CuInP2Se6 (P-31c), sheet, 1 layer / PBE+D3 / IP: 4.99 eV
monoclinic Hf2TiS6 (C2/m, no. 12), isolated sheet, 1-layer / LDA / IP: 6.35 eV
GaBSb2 (R3m), (11-20) surface, 8.0 Å film / WC / IP: 4.58 eV
WMoS2Se2 (Pm), sheet, 2 layers / rev-vdW-DF2 (remark: doubtful) / IP: 6.03 eV
antifluorite Na2Se (Fm-3m), (110) surface, 4.8 Å film / PBEsol / IP: 4.39 eV
open-framework Si (Si24), (001) slab, 19.0 Å film with H-terminated surfaces / r2SCAN / IP: 4.49 eV
In2O3 (P3121), (0001) surface, 7.4 Å film / PBEsol / IP: 6.82 eV; vs experimental value: In2O3 (Ia-3): ionisation energy = 8.15 eV
rhombohedral SnGeSeTe (010) (R3m, no. 160), slab thickness = 6.3 Å / PW91 / IP: 4.60 eV